Within r2SCAN, hexagonal AgPt in P-6m2 is found to have an average Bader volume per Pt atom of 17.4 Å³ and an average Bader volume per Ag atom of 14.7 Å³. monoclinic Au7Mn3 in C2/m was studied in r2SCAN, where its E_f equals -0.23 eV atom⁻¹. Within r²SCAN+rVV10, tetragonal ordered CdTe0.5Se0.5 in P-4m2 is found to have a hydrostatic pressure coefficient of the energy gap of 44.6 meV/GPa, a calculated hydrostatic deformation potential of the gap (dE_g/dlnV) of -2.14 eV, a calculated slope of the minimum direct gap vs. ln(V/V0) of -2.14 eV and a K of 47.9 GPa. Within r2SCAN, cubic H6O2KAlF6 in Pa-3 is found to have a density of states effective mass for electrons of 0.57 m_e, a Nc at 300 K of 1.1e+19 cm^-3, an energy of the next conduction band above the lowest one of 1.87 eV, an effective mass (holes) of 38 m_e, a valence band DOS mass of 34 m_e and a Nv at 300 K of 5e+21 cm^-3. cubic Ni7YO12 in Im-3 was studied in HSE06, where its calculated Eg (one spin channel) equals 3.06 eV. trigonal Pt2MgCaSi2 in P-3m1 was studied in r2SCAN, where its shear modulus equals 45.8 GPa, its elastic modulus equals 120 GPa, its Poisson's coefficient ν equals 0.31, its theoretical density equals 7.83 g/cc, its K equals 94.8 GPa and its A^U equals 0.83. Within r²SCAN+rVV10, orthorhombic HfTe6Cl6 in Pbcm is found to have a mean Bader charge on hafnium atoms of 2.49 e, a mean Bader charge on tellurium atoms of 0.26 e and a mean Bader charge on chlorine atoms of -0.68 e. Within r2SCAN, tetragonal Pt7Hf in I4/mmm is found to have an incompressibility of 252 GPa. Within r2SCAN, CaNiGe2Si in I4mm is found to have a L* of 77, a redness (a*) of 1, a CIE b* of -5 and a C*ab of 5. Within r2SCAN, CsGa(SeO3)2 in C2/m is found to have a hole effective mass along b of 10 m_e, a mh* along c of 14 m_e and a hole effective mass perpendicular to the bc plane of 19 m_e. Within r²SCAN+rVV10, monoclinic SiCH2Cl3 in P21/c is found to have an average Bader volume per Si atom of 4.5 Å³, an average Bader volume per C atom of 12.0 Å³, an average Bader volume per H atom of 7.3 Å³ and an average Bader volume per Cl atom of 33.0 Å³. monoclinic Au4Cu3 in C2/m was studied in r2SCAN, where its Cu 3d projected DOS at the Fermi level (states/eV per Cu atom) equals 0.099 and its Au 5d projected DOS at the Fermi level (states/eV per Au atom) equals 0.080. Within r²SCAN+rVV10, Ba2Sr4As3F2 in I4/mmm is found to have an absorption cross section per particle volume (C_abs/V) for a small sphere immersed in water, 400 to 700 nm of 7.2 μm²/μm³ and an absorption cross section per particle volume (C_abs/V) for a small sphere immersed in water, 700 to 1350 nm of 5.6 μm²/μm³. BiSbTe3 in P2/m was studied in HSE06, where its calculated minimum vertical gap between the valence and conduction bands equals 0.63 eV, its calculated band gap in the presence of spin-orbit coupling equals 0.14 eV and its calculated minimum direct band gap with spin-orbit coupling equals 0.18 eV. Within r²SCAN+U, monoclinic ZnCu2B2O6 in P21/c is found to have an average Bader volume per Cu atom of 9.9 Å³, an average Bader volume per Zn atom of 9.2 Å³, an average Bader volume per B atom of 1.5 Å³ and an average Bader volume per O atom of 13.1 Å³. La2Au4Ga3Ge in P-4m2 was studied in r2SCAN, where its dNN(Au–Ga) equals 2.52 angstrom, its dNN(Au–Ge) equals 2.61 angstrom and its dNN(La–Au) equals 3.41 angstrom.